Relaxed structures from a DFT study of AlH3(N(CH3)3) adsorbed on Al-terminated Al3Ti(110) precovered with 3.6 CH3CH(CH3)O per nm²

They can include metastable forms and reference structures, such as a clean host or a free molecule. Learned potentials proposed many of the starting structures, and made any amorphous part.

A slab (Al67C18H47NO5Ti18), relaxed in rev-vdW-DF2 with the first 48 atoms held:
156
Lattice="10.842 0 0 -2.7105 12.9145 0 0 0 32.5" pbc="T T F"
Al 1.355 2.152 6
Al 4.066 2.152 6
Al 6.776 2.152 6
Al 9.487 2.152 6
Al -1.355 6.457 6
Al 1.355 6.457 6
Al 4.066 6.457 6
Al 6.776 6.457 6
Al -1.355 10.762 6
Al 1.355 10.762 6
Al 4.066 10.762 6
Al 6.776 10.762 6
Al 0 0 7.355
Ti 2.711 0 7.355
Al 5.421 0 7.355
Ti 8.132 0 7.355
Ti 0 4.305 7.355
Al 2.71 4.305 7.355
Ti 5.421 4.305 7.355
Al 8.132 4.305 7.355
Al 0 8.61 7.355
Ti 2.711 8.61 7.355
Al 5.421 8.61 7.355
Ti 8.131 8.61 7.355
Al 1.355 2.152 8.71
Al 4.066 2.152 8.71
Al 6.776 2.152 8.71
Al 9.487 2.152 8.71
Al -1.355 6.457 8.71
Al 1.355 6.457 8.71
Al 4.066 6.457 8.71
Al 6.776 6.457 8.71
Al -1.355 10.762 8.71
Al 1.355 10.762 8.71
Al 4.066 10.762 8.71
Al 6.776 10.762 8.71
Ti 0 0 10.066
Al 2.711 0 10.066
Ti 5.421 0 10.066
Al 8.132 0 10.066
Al 0 4.305 10.066
Ti 2.71 4.305 10.066
Al 5.421 4.305 10.066
Ti 8.132 4.305 10.066
Ti 0 8.61 10.066
Al 2.711 8.61 10.066
Ti 5.421 8.61 10.066
Al 8.131 8.61 10.066
Al 4.079 2.139 11.395
Al 6.765 2.143 11.409
Al 1.361 2.151 11.406
Al 9.479 2.153 11.41
Al 1.35 6.435 11.42
Al 4.064 6.436 11.406
Al 6.792 6.454 11.407
Al 9.473 6.452 11.426
Al -1.359 10.787 11.422
Al 1.365 10.763 11.42
Al 4.059 10.766 11.428
Al 6.783 10.79 11.42
Ti 5.416 4.301 12.697
Ti 2.711 8.583 12.713
Ti 8.135 8.637 12.741
Al 0 0.036 12.843
Ti 2.711 0.035 12.756
Ti 8.136 0.032 12.766
Ti -0.002 4.265 12.772
Al 2.715 12.908 12.823
Al 2.716 4.285 12.858
Al 8.118 4.288 12.884
Al 0.014 8.626 13.076
Al 5.412 8.641 13.067
Al 6.677 6.379 14.03
Al 1.347 2.134 14.068
Al 6.772 2.148 14.124
Al 9.481 2.142 14.078
Al 4.047 2.161 14.085
Al -1.264 6.38 14.074
Al 1.369 6.415 14.132
Al 4.067 6.446 14.097
Al -1.338 10.83 14.121
Al 6.783 10.816 14.123
Al 1.306 10.874 14.088
Al 4.13 10.871 14.105
O 8.102 6.739 15.216
O 2.712 10.636 15.38
O 5.378 2.041 15.457
O 2.751 6.22 15.487
O 8.152 10.985 15.476
H 2.596 8.615 15.878
H 3.172 4.247 15.973
H 10.59 0.042 16.09
H 5.006 0.107 16.131
C 2.67 9.583 16.404
H 0.772 4.695 16.479
C 2.888 5.181 16.5
H 7.398 0.665 16.573
C 5.271 1.09 16.566
H 4.828 9.443 16.57
H 0.523 9.748 16.64
C 8.077 11.971 16.558
H -0.615 12.255 16.614
C 7.978 6.824 16.668
H 8.931 8.765 16.724
H 7.303 4.765 16.804
H 4.94 5.743 16.903
H 6.975 7.253 16.854
H 5.979 11.594 16.888
H 3.209 1.661 16.953
H -0.797 7.391 16.988
H 9.05 4.978 17.064
C 1.56 4.969 17.199
C 9.033 7.778 17.199
C 3.95 9.617 17.214
C 6.611 0.995 17.269
C 8.06 5.425 17.256
C 1.434 9.785 17.258
C -1.444 12.024 17.301
C 4.161 1.555 17.497
C 4.001 5.582 17.455
C 6.919 11.589 17.457
H 6.888 1.981 17.676
H 1.257 5.884 17.736
H 4.069 10.587 17.72
H 1.468 10.759 17.775
H -1.239 11.064 17.802
H 1.652 4.142 17.921
H 7.073 10.577 17.869
H 4.426 2.523 17.95
H 3.737 6.512 17.982
H 3.929 8.825 17.979
H 1.364 8.986 18.014
H 6.557 0.274 18.101
H 9.858 2.494 18.11
H -1.485 12.815 18.066
H 4.179 4.792 18.201
H 4.012 0.818 18.303
H 7.889 5.447 18.343
H 8.927 7.896 18.29
H 6.821 12.299 18.292
H -0.007 4.758 19.431
Al 9.104 2.284 19.514
H 1.26 2.679 19.626
H 7.794 3.17 19.825
H 9.129 0.805 20.152
C -0.333 4.647 20.471
H 9.515 5.097 20.583
C 0.919 2.573 20.663
N -0.413 3.207 20.808
H 0.833 1.505 20.902
H 0.383 5.16 21.138
H 1.649 3.047 21.341
C 9.946 3.046 22.197
H 8.948 3.494 22.282
H 9.878 1.977 22.433
H -0.208 3.54 22.904

A slab (Al66C15H35O5Ti18), relaxed in rev-vdW-DF2 with the first 48 atoms held:
139
Lattice="10.842 0 0 -2.7105 12.9145 0 0 0 32.5" pbc="T T F"
Al 1.355 2.152 6
Al 4.066 2.152 6
Al 6.776 2.152 6
Al 9.487 2.152 6
Al -1.355 6.457 6
Al 1.355 6.457 6
Al 4.066 6.457 6
Al 6.776 6.457 6
Al -1.355 10.762 6
Al 1.355 10.762 6
Al 4.066 10.762 6
Al 6.776 10.762 6
Al 0 0 7.355
Ti 2.711 0 7.355
Al 5.421 0 7.355
Ti 8.132 0 7.355
Ti 0 4.305 7.355
Al 2.71 4.305 7.355
Ti 5.421 4.305 7.355
Al 8.132 4.305 7.355
Al 0 8.61 7.355
Ti 2.711 8.61 7.355
Al 5.421 8.61 7.355
Ti 8.131 8.61 7.355
Al 1.355 2.152 8.71
Al 4.066 2.152 8.71
Al 6.776 2.152 8.71
Al 9.487 2.152 8.71
Al -1.355 6.457 8.71
Al 1.355 6.457 8.71
Al 4.066 6.457 8.71
Al 6.776 6.457 8.71
Al -1.355 10.762 8.71
Al 1.355 10.762 8.71
Al 4.066 10.762 8.71
Al 6.776 10.762 8.71
Ti 0 0 10.066
Al 2.711 0 10.066
Ti 5.421 0 10.066
Al 8.132 0 10.066
Al 0 4.305 10.066
Ti 2.71 4.305 10.066
Al 5.421 4.305 10.066
Ti 8.132 4.305 10.066
Ti 0 8.61 10.066
Al 2.711 8.61 10.066
Ti 5.421 8.61 10.066
Al 8.131 8.61 10.066
Al 1.359 2.139 11.406
Al 9.486 2.136 11.416
Al 4.079 2.151 11.413
Al 6.766 2.15 11.424
Al -1.341 6.454 11.413
Al 1.341 6.458 11.417
Al 4.056 6.466 11.417
Al 6.787 6.464 11.415
Al 4.069 10.749 11.423
Al 6.771 10.748 11.41
Al -1.344 10.75 11.401
Al 1.347 10.753 11.424
Ti 2.712 0.004 12.704
Ti 0.003 4.282 12.705
Ti 5.424 12.907 12.717
Ti 5.422 4.362 12.763
Al -0.001 8.603 12.836
Ti 2.714 8.627 12.774
Ti 8.127 8.629 12.764
Al 0.004 -0.001 12.877
Al 5.421 8.599 12.851
Al 2.711 12.905 12.905
Al 2.701 4.335 13.034
Al 8.145 4.324 13.036
Al 1.364 2.136 14.108
Al 3.989 2.099 14.059
Al 6.863 2.089 14.083
Al 9.487 2.126 14.125
Al 1.426 6.544 14.083
Al 4.077 6.5 14.081
Al 6.771 6.502 14.077
Al 9.42 6.542 14.075
Al -1.393 10.745 14.077
Al 1.384 10.724 14.144
Al 4.071 10.749 14.145
Al 6.775 10.772 14.111
O 5.411 2.336 15.282
O 0.001 6.251 15.318
O -0.051 10.845 15.423
O 0.023 1.974 15.48
O 5.449 10.565 15.489
H -0.083 4.275 15.962
H 5.688 8.565 16.009
H 10.617 0.041 16.193
C -0.014 5.276 16.42
H -1.11 8.572 16.393
H 2.147 0.685 16.535
H 2.153 5.169 16.545
C 5.543 9.536 16.525
C 0.011 1.046 16.602
H 5.384 0.092 16.653
C 5.36 2.252 16.738
H 8.68 5.463 16.676
H 0.639 8.544 16.709
H 3.402 9.263 16.657
H 7.667 9.843 16.776
C -0.246 10.511 16.832
H 6.977 0.817 16.915
H 8.813 1.599 17.048
H 4.29 2.32 17.007
H 7.161 3.422 17.009
H 5.664 4.385 16.97
C -0.312 9.008 17.012
H -1.217 10.961 17.109
C 5.911 0.904 17.172
C 1.288 5.377 17.196
C 1.383 1.028 17.25
C 6.105 3.441 17.323
C 9.601 5.516 17.281
C 4.252 9.496 17.318
C 6.755 9.831 17.391
H 1.832 10.749 17.364
C 9.768 1.471 17.574
H 1.651 2.041 17.594
H 1.413 6.378 17.636
H 0.86 12.23 17.558
C 0.851 11.14 17.668
H -1.2 6.499 17.771
H 4.075 10.466 17.811
H 6.646 10.809 17.888
H 1.292 4.636 18.012
H 1.386 0.354 18.121
H 10.033 2.426 18.055
H 9.536 4.741 18.061
H 4.306 8.715 18.092
H -0.509 8.762 18.068
H 6.875 9.052 18.161
H 5.8 0.765 18.26
H 9.631 0.711 18.359
H 6.069 3.417 18.423
H 0.7 10.898 18.732
